Simulation summary

Co2 Mn1 W1 (space group Fm-3m)
functional: r2SCAN meta-GGA
dNN(Mn–Co): 2.54 Å
dNN(W–Co): 2.54 Å

Au2 Pd4 Zn3 (space group C2/m)
functional: r2SCAN meta-GGA
dNN(Pd–Zn): 2.59 Å
dNN(Au–Zn): 2.62 Å

Ga12 Ir1 Y4 (space group Im-3m)
functional: r2SCAN meta-GGA
dNN(Ir–Ga): 2.51 Å
Ga–Ga nearest-neighbor distance: 2.77 Å
dNN(Y–Ga): 3.03 Å

Ti2Ni5Pt (space group Pbam)
functional: r2SCAN meta-GGA
dNN(Ti–Ni): 2.48 Å
Ni–Ni nearest-neighbor distance: 2.53 Å
dNN(Ni–Pt): 2.58 Å

Ga2 In1 Mg1 (space group Cmcm)
functional: r2SCAN meta-GGA
Ga–Ga nearest-neighbor distance: 2.63 Å
dNN(Mg–Ga): 2.82 Å
dNN(In–Ga): 2.95 Å

C12H10Br3N3O2 (space group P-1)
functional: r2SCAN+rVV10
dNN(H–O): 0.97 Å
dNN(H–N): 1.01 Å
dNN(C–H): 1.07 Å
dNN(C–O): 1.23 Å
dNN(C–N): 1.35 Å
C–C nearest-neighbor distance: 1.37 Å

Ac1 Au1 Mg2 (space group Cmcm)
functional: r2SCAN meta-GGA
dNN(Mg–Au): 2.82 Å
dNN(Ac–Au): 3.16 Å

Cl6 H1 Pd1 Rb1 (space group P-1)
functional: r2SCAN+rVV10
dNN(H–Cl): 1.56 Å
dNN(Pd–Cl): 2.33 Å
dNN(Rb–Cl): 3.41 Å

Pt2SnGe (space group Pmmn)
functional: r2SCAN meta-GGA
dNN(Pt–Ge): 2.56 Å
dNN(Pt–Sn): 2.75 Å

BaTiRuP2 (space group I-4m2)
functional: r2SCAN meta-GGA
dNN(Ru–P): 2.43 Å
dNN(Ti–P): 2.43 Å
dNN(Ba–P): 3.37 Å

CsCl-type RhGa
functional: r2SCAN meta-GGA
dNN(Rh–Ga): 2.60 Å

Cs2AuPS4 (space group Pbcm)
functional: r2SCAN+rVV10
dNN(P–S): 2.01 Å
dNN(Au–S): 2.29 Å
dNN(Cs–S): 3.41 Å

Au1 Pd4 Sb1 (space group C2/m)
functional: r2SCAN meta-GGA
Pd–Pd nearest-neighbor distance: 2.78 Å
dNN(Pd–Sb): 2.80 Å
dNN(Pd–Au): 2.81 Å

Ba2 Ga1 Sn3 Zn4 (space group P-4m2)
functional: r2SCAN meta-GGA
dNN(Zn–Sn): 2.72 Å
dNN(Zn–Ga): 2.75 Å
dNN(Ba–Sn): 3.55 Å

Al2 Eu1 Mg2 N4 (space group Cm)
functional: r2SCAN meta-GGA
dNN(Al–N): 1.88 Å
dNN(Mg–N): 2.02 Å
dNN(Eu–N): 2.62 Å

F6 Np1 Sn1 (space group Fm-3m)
functional: r2SCAN+U
dNN(Np–F): 2.18 Å
dNN(Sn–F): 2.38 Å

Ba2 Ca1 S4 Sn1 (space group P2/m)
functional: r2SCAN+rVV10
dNN(Ca–S): 2.92 Å
dNN(Sn–S): 2.97 Å
dNN(Ba–S): 3.11 Å

Be1 Br3 Rb1 (space group C2/m)
functional: r2SCAN+rVV10
dNN(Be–Br): 2.14 Å
dNN(Rb–Br): 3.50 Å

LiGa4I5 (space group I4)
functional: r2SCAN+rVV10
dNN(Li–I): 2.97 Å
dNN(Ga–I): 3.15 Å

In1 Pd4 Sc5 (space group P4/mmm)
functional: r2SCAN meta-GGA
dNN(Sc–Pd): 2.83 Å
dNN(Sc–In): 3.10 Å

Y3IrAl3SnSi (space group P-6)
functional: r2SCAN meta-GGA
dNN(Ir–Al): 2.66 Å
dNN(Al–Si): 2.78 Å
dNN(Al–Sn): 2.86 Å
dNN(Y–Ir): 2.89 Å

Cu1 Ga2 Pd1 (space group P4/mmm)
functional: r2SCAN meta-GGA
dNN(Cu–Ga): 2.60 Å
dNN(Pd–Ga): 2.66 Å

Am2 O2 Pb1 (space group I4/mmm)
functional: r2SCAN meta-GGA
dNN(Am–O): 2.30 Å
dNN(Pb–Am): 3.62 Å

As2 K1 Pd2 Rb3 (space group Pm)
functional: r2SCAN+rVV10
dNN(Pd–As): 2.43 Å
dNN(Rb–As): 3.40 Å
dNN(K–As): 3.42 Å
dNN(Rb–K): 3.46 Å

C5H13NO7 (space group P21)
functional: r2SCAN+rVV10
dNN(H–O): 0.98 Å
dNN(H–N): 1.02 Å
dNN(C–H): 1.09 Å
dNN(C–O): 1.22 Å

K1 Pd2 S3 (space group R-3m)
functional: r2SCAN meta-GGA
dNN(Pd–S): 2.34 Å
dNN(K–S): 3.27 Å

Cu1 Ni1 Ti2 (space group P4/mmm)
functional: r2SCAN meta-GGA
dNN(Ti–Ni): 2.60 Å
dNN(Ti–Cu): 2.65 Å

Au1 Fe2 Pd6 (space group C2/m)
functional: r2SCAN meta-GGA
dNN(Fe–Pd): 2.68 Å
dNN(Pd–Au): 2.73 Å

La4 Sn8 Zn1 (space group Pmm2)
functional: r2SCAN meta-GGA
dNN(Zn–Sn): 2.58 Å
Sn–Sn nearest-neighbor distance: 2.89 Å
dNN(La–Sn): 3.29 Å
dNN(La–Zn): 3.44 Å

As2 Fe1 Ti6 (space group P-62m)
functional: r2SCAN meta-GGA
dNN(Ti–Fe): 2.40 Å
dNN(Ti–As): 2.67 Å

Cl5 Li1 Np1 Rb1 (space group C2/c)
functional: r2SCAN+rVV10
dNN(Li–Cl): 2.35 Å
dNN(Np–Cl): 2.73 Å
dNN(Rb–Cl): 3.20 Å

Cd1 Cl6 Mg1 Sr1 (space group P-31c)
functional: r2SCAN+rVV10
dNN(Mg–Cl): 2.50 Å
dNN(Cd–Cl): 2.62 Å
dNN(Sr–Cl): 2.90 Å